DFT results

ordered In$_{0.2}$Al$_{0.8}$P [I-4m2] by DD-RSH-CAM => calculated widest gap near the Fermi level 2.330 eV, calculated gap between filled and empty levels 2.330 eV
LaNb2Fe9 [C2/m], Ti substituting for Nb, 1 in 6 by BEEF-vdW (remark: doubtful: it includes the strain energy of another functional's geometry) => substitution energy -0.5 eV
La3In2Ga [P-3m1], (10-10) surface, 4.7 Å film by r²SCAN => mean distance to the nearest neighbour 3.238 Å, distance between the film's outermost nuclei 3.123 Å, shortest distance between two atoms 3.210 Å
TaIr$_{3}$Al$_{2}$ [P4/mmm], Ni$_{\mathrm{Al}}$ defect, 1/8 substitution by GGA-PBEsol (remark: doubtful) => net spin moment of the cell 0.996 μB
(100)-oriented Cs$_{2}$CdAsH surface [P2$_{1}$/m], 21.7 Å thick film by HSE06 => electron affinity 0.9 eV
MgTaPt2 [P4/mmm], (110) surface, 10.1 Å film by HSE06 (remark: doubtful: it includes the strain energy of another functional's geometry) => surface energy 2.1 J/m2
Sc2Ni6B [Fm-3m] by PET-OMat-S (machine-learned potential) (remark: without LO-TO splitting) => highest zone-center phonon frequency 594 cm-1
Ti2MoGe2Si4 [C222] by HSE06 => density of states within about 0.4 eV of the Fermi level 0.241 states/eV per atom
HfLi3AuHg [P3m1] by vdW-DF-cx => density of states within about 0.4 eV of the Fermi level 0.538 states/eV per atom
Ca3YZr2N6, (010) film, about 10 Å thick ({11-20} on the underlying hexagonal axes), with Sr for the outermost Ca by GAM => calculated band gap 0.0 eV
CsMoO$_{3}$ [P2$_{1}$/m] by r2SCAN+rVV10 => net magnetic moment 0.2 μB/atom
LaAg9Zn3 [P-1], Pb substituting for Ag (10-fold site), 1 in 18 by HSE06 => density of states within about 0.4 eV of the Fermi level 0.330 states/eV per atom
SrPd$_{2}$P$_{4}$ [I4/mmm] by PET-OMAD-S (machine-learned potential) => shear modulus (Hill average) 40.69 GPa, Young's modulus (Hill average) 107.8 GPa, elastic constant C11 184.7 GPa, elastic constant C12 58.13 GPa, elastic constant C13 71.29 GPa, elastic constant C33 153.4 GPa
Mg$_{2}$LaCo$_{9}$ [C2/m] by r²SCAN => density of states within about 0.4 eV of the Fermi level 0.852 states/eV per atom, spin polarisation near the Fermi level -62.55 %, largest spin moment on one atom 1.810 μB
scheelite calcium wolframate, Fe$_{\mathrm{W}}$ defect, 25% Fe doping by GGA-PBEsol => net spin moment of the cell 2 μB, largest spin moment on one atom 1.238 μB
Au2AgTe4 [C2/c] by GGA-PBEsol => density of states within about 0.4 eV of the Fermi level 0.407 states/eV per atom
TiW3 [Fm-3m], (110) surface, 11.1 Å film by r²SCAN => surface energy 3.0 J/m2
Zr$_{2}$RuPd [P4/mmm] by PET-OMat-S (machine-learned potential) => formation energy -0.6 eV/atom
Ga2AsSb [Cm], Pb substituting for Ga (site 4 of 8), 1 in 24 by GGA-PBEsol (remark: doubtful) => substitution energy 1.3 eV
Hf2PtS3Se3 [Cm] by r2SCAN+D3(BJ) (remark: doubtful) => mean electron effective mass 0.98 m_e
Pt$_{11}$In$_{5}$ [P2/m], Pt$_{\mathrm{In}}^{0}$ defect (next to 12 Pt), supercell size: 32 atoms, chemical potential limit: Pt-rich by GAM (remark: doubtful: it includes the strain energy of another functional's geometry) => formation energy 0.5 eV
(10-10)-oriented Al$_{3}$PAs$_{2}$ surface [P6$_{3}$mc], 10.3 Å thick film by GGA-PBEsol => ionization energy 5.4 eV
SnSi$_{2}$Ge$_{3}$ [Pm], O$_{\mathrm{i}}^{0}$ defect, 24-atom supercell by HSE06 => calculated widest gap near the Fermi level 0.569 eV, calculated gap between filled and empty levels 0.569 eV
Nb$_{5}$AsTe$_{2}$ [P1], intermediate defect pair by GGA-PBEsol => density of states within about 0.4 eV of the Fermi level 0.634 states/eV per atom, interaction energy of the pair (negative for attraction) -0.518 eV
Cu4MnSe4 [I-42m], (001) surface, 11.1 Å film by r²SCAN => calculated band gap 0.0 eV
(110)-oriented YbIr surface [Pm-3m], 13.9 Å thick film by GGA-PBEsol => surface energy 1.5 J/m2
Ti$_{6}$Rh$_{7}$Al$_{16}$ [Fm-3m], Ni$_{\mathrm{Rh}}$ defect (site 1 of 2), 1/7 substitution by HSE06 => density of states within about 0.4 eV of the Fermi level 0.341 states/eV per atom
Ti$_{5}$Se$_{4}$ [I4/m], Si$_{\mathrm{Ti}}$ defect (12-fold site), 1/15 substitution by r2SCAN+D3(BJ) => substitution energy 1.2 eV
Cd9Al2Zn13O24 [Cm], close pair by HSE06 (remark: doubtful: it includes the strain energy of another functional's geometry) => interaction energy of the pair (negative for attraction) 0.749 eV
Ga3Al2As2Sb3 [I-4m2] by MACE-MPA-0 (machine-learned potential) => bulk modulus 54 GPa
YScSe$_{2}$ [Cm] by r²SCAN => lattice constant a 6.714 Å, lattice constant b 3.876 Å, lattice constant c 7.209 Å, density 5.434 g/cm³, mean distance to the nearest neighbour 2.750 Å, mean distance from Sc to its 6 nearest neighbours 2.738 Å
Pd3Ni3GeSi5 [P4mm] by r²SCAN => density of states within about 0.4 eV of the Fermi level 0.287 states/eV per atom